At the the study of doping limits (r2SCAN, against HSE06's band edges) level, MgZrO3 [R3c] shows an n-type Fermi-level limit below EC of 0.987 eV and a p-type doping limit relative to the valence band maximum of 2.21 eV.
At the DFT-r2SCAN level, a (320) slab of β-copper(I) gallium oxide shows a specific surface energy of 0.94 J/m2.
According to DFT-r2SCAN, FeV16Si7O56 [P-1] has an atomic volume of 13.4 A^3/atom.
At the DFT-r2SCAN level, a (101) slab of zirconium cobalt arsenide ZrCoAs [Pnma] shows a WF of 3.41 eV.